Simulation summary

Cl2 adsorbed on the hydroxylated (-111) surface of monoclinic HfO2 carrying 2.3 terminal OH, 2.3 bridging OH and 2.3 H2O per nm² (non-dissociative adsorption, θ = 0.76 nm⁻²) was studied in r2SCAN+rVV10, where its adsorbate charge state from Bader charge analysis (net charge, electron gain negative) equals -0.17 e and its vacuum energy level shift on adsorption equals 0.17 eV. An O atom (in C2H7O3Si; bonded to C and Si) of the adsorbed product of the step O-Si(OMe)3* + H2O → O-Si(OH)(OMe)2* + MeOH (earlier: Si(OMe)4 binds at O-H and loses OMe as MeOH) on a-SiO2 (4.1 OH/nm²) (areal coverage of 0.69 per square nanometer) was studied in r2SCAN+rVV10 (remark: one small patch, and a learned potential made the glass; the surface is metastable, as it has a lower form; the product may have lower forms), where its O–C bond length equals 1.42 angstrom, its O–Si bond length equals 1.61 angstrom and its height along the surface normal, measured from the adsorbate-free slab's topmost heavy atom equals 1.9 angstrom.